First-principles data

At the r²SCAN level, Na2Zn2Si2O7 in Ama2 shows a high-frequency dielectric constant ε∞ of 2.71, an ionic permittivity of 4.21, an index of refraction of 1.65, a birefringence δ of 0.025, a sub-gap reflectivity R of 0.060 and an electronic polarizability αe of 13.8 Å³ per formula unit.
At the HSE06+SOC level, n-type conduction in RbAuO2 in Cmcm shows a thermopower S with 1e+18 carriers/cm³ at 600 K of -726 uV/K, a thermopower S with 1e+19 carriers/cm³ at 600 K of -528 uV/K, a thermopower S with 1e+20 carriers/cm³ at 600 K of -332 uV/K and a thermopower S with 1e+21 carriers/cm³ at 600 K of -159 uV/K.
According to HSE06+SOC, holes in the valence band of Pb2CdO2Cl2 in C2/m has a (PF/τ)_max (300 K) of 7.4 ×10¹⁰ W/(m K² s), a (PF/τ)_max (600 K) of 18 ×10¹⁰ W/(m K² s) and a (PF/τ)_max (900 K) of 25 ×10¹⁰ W/(m K² s).
According to r²SCAN+rVV10, Cd4TeSe3 in Pmm2 has a specific heat cv at 298 K of 0.237 J/(g K).
At the r²SCAN+SOC level, holes in the valence band of 2H delafossite AgInO2 (remark: The undoped crystal's own electrons and holes change the coefficient by 10 μV/K or more up to 10¹⁸ per cm³ at 600 K and up to 10¹⁹ at 900 K, and the second set's often at heavier doping and lower temperature too. Those values, of which some even have their sign reversed, hang on the gap, and on giving electrons and holes the same relaxation time. r2SCAN usually makes a gap too narrow. HSE06 gives these bands a gap of 1.64 eV) shows a (PF/τ)_max (300 K) of 49 ×10¹⁰ W/(m K² s), a (PF/τ)_max (600 K) of 79 ×10¹⁰ W/(m K² s) and a (PF/τ)_max (900 K) of 97 ×10¹⁰ W/(m K² s).
According to r²SCAN, YHfPd4Al2 in P-6m2 has a total e–ph coupling constant of 0.39, a relative contribution of the three lowest phonon branches to λ of 25 %, a SC transition temperature (Tc) of 0.23 K, a Tc^aniso of 0.24 K, a McMillan Tc of 0.26 K and a critical temperature Tc estimated with the Allen–Dynes equation of 0.27 K. As measured, Pd2Hf0.5Y0.5Al (alloy, Heusler, Fm-3m) has a superconducting temperature of 2.9 K (polycrystal, transition midpoint, resistivity).
According to r²SCAN, SnTa(PO4)3 in R3c has a largest electronic linear electro-optic coefficient r^el of 0.94 pm/V.
At the r²SCAN level, SiP2O7 in P63/m (remark: without LO-TO splitting) shows a highest-frequency Γ mode without LO–TO splitting of 1289 cm⁻¹. In experiments on SiP2O7 (cubic, Pa-3), the highest zone-centre phonon is 1234 cm⁻¹ (polycrystal, Ag mode, Raman spectroscopy).
At the r²SCAN level, HfNiSi in Pnma shows an rms atomic displacement of hafnium per Cartesian direction at 298 K of 0.057 Å, an rms atomic displacement of nickel per Cartesian direction at 298 K of 0.067 Å and an rms atomic displacement of silicon per Cartesian direction at 298 K of 0.063 Å.
According to r²SCAN and r²SCAN+rVV10, LiC5H3O4N2·H2O in P1 (remark: signs depend on the cell's orientation) has an electronic EO coefficient r22^el of 0.73 pm/V, an electronic EO coefficient r13^el of -0.37 pm/V, an electronic EO coefficient r31^el of 0.37 pm/V, an electronic EO coefficient r33^el of -0.28 pm/V, an electronic EO coefficient r23^el of -0.12 pm/V and an electronic EO coefficient r21^el of 0.11 pm/V.
At the r²SCAN+U level, Sr3Ni2O6 in R-3c shows a NN Ni–O separation of 1.90 Å and a NN Sr–O separation of 2.52 Å.
According to r²SCAN+SOC, holes in CaCl2-type CaBr2 in Pnnm has a (S²σ/τ)_max at T = 300 K subject to abs(S) ≥ 100 μV/K of 3.8 ×10¹⁰ W/(m K² s).
At the r²SCAN+rVV10 level, Cu3TaTe3Se in R3m (calculated at 600 K) shows a lattice thermal conductivity along the a axis within a single 100 nm grain of 1.5 W/mK, a κL along b in a single 100 nm grain of 1.5 W/mK and an intragranular κ_lat along the c axis (grain size 100 nm) of 1.4 W/mK.
According to r²SCAN+SOC, n-type conduction in AgCu(BF4)2 in P-3m1 (remark: The undoped crystal's own electrons and holes change the coefficient by 10 μV/K or more up to 10¹⁸ per cm³ at 900 K, and the second set's often at heavier doping and lower temperature too. Those values hang on the gap, and on giving electrons and holes the same relaxation time. r2SCAN usually makes a gap too narrow. HSE06 gives these bands a gap of 3.28 eV) has a thermopower S with 1e+18 carriers/cm³ at 300 K of -445 uV/K, a thermopower S with 1e+19 carriers/cm³ at 300 K of -251 uV/K, a thermopower S with 1e+20 carriers/cm³ at 300 K of -91 uV/K and a thermopower S with 1e+21 carriers/cm³ at 300 K of -21 uV/K.
At the r²SCAN level, olivine Mg2GeO4 (calculated at 300 K) shows a size of cubic forces relative to harmonic forces in per cent for classical thermal motion of 15, a percentage contribution of four-phonon processes to the scattering of heat-carrying phonons of 6 and a coherences' conductivity κC as a percentage of total lattice thermal conductivity of 5.
According to HSE06+SOC, holes in the valence band of Ca6TiO8 in Fm-3m has a thermopower S with 1e+18 carriers/cm³ at 900 K of 858 uV/K, a thermopower S with 1e+19 carriers/cm³ at 900 K of 659 uV/K, a thermopower S with 1e+20 carriers/cm³ at 900 K of 461 uV/K and a thermopower S with 1e+21 carriers/cm³ at 900 K of 265 uV/K.